Calculated properties

At the DFT-r2SCAN level, a (0001)-oriented film of Mn3Sn intermetallic (thickness of about 8 Å, with substitution of the outermost Mn by Ni) shows a net magnetic moment μ of 1.41 Bohr magnetons per atom.

At the DFT-PBE level, the (0001) face of hexagonal PrH3O3 (film thickness 7.5 Å) shows a net magnetic moment μ of 0.29 Bohr magnetons per atom.

At the RPBE level, CsCl-type FeRh shows a net magnetic moment μ of 2.12 Bohr magnetons per atom. Experiment gives it a saturation moment per atom of 1.85 μB (CsCl-type, polycrystal, 52.0 at.% Rh; high-temperature ferromagnetic phase, extrapolated to 0 K, magnetization).

At the r2SCAN+rVV10 level, manganese cobalt iridium silicide (Mn4CoIr3Si4) (space group Pm) shows a net magnetic moment μ of 1.23 Bohr magnetons per atom.

At the DFT-PBEsol level, lanthanum manganese iron silicide (La4MnFe3Si4) (space group I-42m) shows a net magnetic moment μ of 0.18 Bohr magnetons per atom.

According to DFT-r2SCAN, manganese iron cobalt phosphide (MnFeCo2P2) (space group Pmn21) has a net magnetic moment μ of 0.88 Bohr magnetons per atom.

According to DFT-PBE, FeNi2ZnAl2 intermetallic (space group Pm) has a net magnetic moment μ of 0.06 Bohr magnetons per atom.

At the DFT-r2SCAN level, the (100) face of titanium chromium nitride (Ti3Cr2N5) (space group C2/m) (film thickness 17.0 Å) shows a net magnetic moment μ of 0.35 Bohr magnetons per atom.

At the rSCAN level, the (110) face of VAu4 intermetallic (space group I4/m) (film thickness 13.8 Å) shows a net magnetic moment μ of 0.53 Bohr magnetons per atom.

At the DFT (LDA) level, cobalt iridium carbide (Co3IrC) (space group Pm-3m) shows a net magnetic moment μ of 0.36 Bohr magnetons per atom.

At the DFT-PBE level, the (001) surface of Ti3O5 (space group Cmcm) (5.0 Å film) shows a net magnetic moment μ of 0.00 Bohr magnetons per atom.

According to DFT-r2SCAN, the (010) face of MnP-type CrAs (film thickness 7.2 Å) has a net magnetic moment μ of 1.50 Bohr magnetons per atom.

At the RPBE level, the (0001) face of hexagonal VSi2 (film thickness 10.6 Å) shows a net magnetic moment μ of 0.21 Bohr magnetons per atom.

At the LDA (VWN) level, the (001) face of MnCu5 intermetallic (space group P2/m) (film thickness 19.0 Å) shows a net magnetic moment μ of 0.61 Bohr magnetons per atom.

According to DFT-PBEsol, PtNi4 intermetallic (space group C2/m) has a net magnetic moment μ of 0.58 Bohr magnetons per atom.

At the DFT-PBE level, the (010) surface of Na2CoRuO4 (space group C2/m) (7.6 Å film) shows a net magnetic moment μ of 0.56 Bohr magnetons per atom.

According to DFT-PBE, the (100) face of tungsten iron boride (W2FeB2) (space group Immm) (film thickness 7.9 Å) has a net magnetic moment μ of 0.13 Bohr magnetons per atom.

At the DFT-PBEsol level, CoFe intermetallic (space group Imma) shows a net magnetic moment μ of 2.17 Bohr magnetons per atom. Measurements on CoFe (Pm-3m) find a saturation moment per atom of 2.42 μB (ordered alloy).

According to DFT (LDA), the (11-20) face of PtCoO2 delafossite (film thickness 5.6 Å) has a net magnetic moment μ of 0.23 Bohr magnetons per atom.

According to DFT-r2SCAN, the (001) face of manganese selenide (MnSe2) (space group Pa-3) (film thickness 8.7 Å) (remark: not the ground state) has a net magnetic moment μ of 0.91 Bohr magnetons per atom.

At the DFT-r2SCAN level, CoAgCu2 intermetallic (space group P-6m2) shows a net magnetic moment μ of 0.46 Bohr magnetons per atom.

At the DFT (LDA) level, a free-standing 2D crystal of chromium bromide (CrBr2) (space group C2/m) (4 ML) (remark: not the ground state) shows a net magnetic moment μ of 1.33 Bohr magnetons per atom.

At the DFT-r2SCAN level, a (001)-oriented film of chromium oxide (CrO2) (thickness of about 7 Å, with substitution of the outermost O by S) shows a net magnetic moment μ of 0.67 Bohr magnetons per atom.

At the PW91 level, lanthanum cobalt ruthenium oxide (La2CoRuO6) (space group P21/c) shows a net magnetic moment μ of 0.50 Bohr magnetons per atom.